DFT results

Formula, System, Theory, Remark, Bader charge of the reacting Ru atom at the transition state [e], Bader charge of the reacting Hf atom at the transition state [e], Bader charge of the reacting Cl atom at the transition state [e]
clean Ru(0001), "reaction HfCl4 → HfCl3* + Cl* at a full inhibitor layer of CF3COOH (bound by CF3COOH → C2O2F3* + ½ H2; 6.3 per nm²), 1.57 nm² cell", r2SCAN+rVV10, "the inhibitors move aside, over an unknown barrier", 0.05, 2.50, -0.64